1. LaOsGe3 [I4mm, tetragonal], (100) surface plane, 13.2 Å film: r²SCAN surface formation energy 1.2 J/m²